Calculated properties

GGA-PBEsol run on amorphous SiO2 surface carrying 4.1 × 10¹⁴ OH/cm², band of the symmetric C-H stretch of CH2 bonded to C and N (mixed with the symmetric C-H stretch of CH3 bonded to N; 2 modes per cell) at the reacting site before the step O-H* + O-Hf(NEtMe)3* → (O)2Hf(NEtMe)2* + HNEtMe (earlier: Hf(NEtMe)4 binds at O-H and loses NEtMe as HNEtMe), 1.5 nm² cell (remark: one small patch, and a learned potential made the glass) finished: average length of the bonds undergoing the stretching vibration = 1.113 Å
PBEsol ΔSCF on r²SCAN+rVV10 geometries run on NiAl(110) (clean surface), F atom (bonded to 2 Al of the surface) of reacted SF6 (split into F3S (on Ni) and 3 × F (on Al)), coverage 1.08 per nm² (remark: its lab check passed, but had no case like this; other products may be lower) finished: E_B(F 1s) (E_F = 0, calibrated to one experimental line) = 684.85 eV
r²SCAN+rVV10 run on W(110) with adsorbed F2 and no other surface species or termination layer, coverage 0.88 per nm², reacted: split into 2 × F (on W), 1 F-F bond opened finished: length of the shortest adsorbate-to-surface F-W bond = 2.11 Å
ωB97M-V//PBE0-D3(BJ) run on gas-phase reaction PH2F → PH + HF (remark: not checked against measurements; the program warned about an electronic state; the products need a change of spin) finished: Δ‡H at 298 K (one step) = 305.8 kJ mol⁻¹, one-step Gibbs energy of the transition state relative to the reactants at 298 K and 1 bar = 302 kJ mol⁻¹, one-step Gibbs energy of the transition state relative to the reactants at 500 K and 1 bar = 300 kJ mol⁻¹, one-step Gibbs energy of the transition state relative to the reactants at 700 K and 1 bar = 297 kJ mol⁻¹
HSE06 on r²SCAN geometries run on amorphous mixed oxide of indium, gallium and zinc in the atomic proportions 3:1:1, Zn atom (bonded to 4 O at 1.95 to 2.02 Å), defect-free, quenched sample 1 (remark: such values missed their lab check; a learned potential made the glass) finished: electric quadrupole interaction constant C_Q(⁶⁷Zn) = -15.1 MHz
ωB97M-V//ωB97X-D3(BJ) run on gas-phase dissociation GeCl2(PMe3)⁺ → GeCl(PMe3) + Cl⁺ (remark: not checked against measurements) finished: dissociation energy at 0 K = 9.20 eV
r²SCAN run on amorphous In-Ga-Zn oxide (In:Ga:Zn = 5:1:3), O atom (bonded to 3 In and 1 Zn; 2.75 Å from the defect) at an O vacancy holding one H (charge -1; as H on metal; the missing O was bonded to 3 In and 1 Zn; nearest metals In at 1.7 Å, Zn at 2.1 Å, In at 2.5 Å, In at 2.6 Å and In at 3.4 Å) (remark: such values missed their lab check; a learned potential made the glass; it may ionize in a larger cell; metals trap two of the electrons, and in HSE06 such forms are almost never as stable as charge +1; the sign means little, as η is near 1) finished: NQCC C_Q for ¹⁷O = -2.49 MHz, asymmetry η_Q of the quadrupole coupling tensor = 0.91
PBEsol (partly with r²SCAN force constants) + T-matrix and Boltzmann transport run on 4H-silicon carbide, hafnium substitutional on carbon, 4H polytype, hexagonal (h) C site, charge +2, Hf relaxed off the site, like an interstitial beside a vacancy, no free-carrier scattering, 1e20 defects/cm³ (remark: the same calculation in r2SCAN missed its lab check on dopants that give free carriers; the defect's scattering is probably a little low; from a small supercell, whose images affect the defect strongly) finished: lattice thermal conductivity perpendicular to the c axis at 300 K = 89.6 W/mK, lattice contribution to the thermal conductivity in the c direction at 300 K = 85.2 W/mK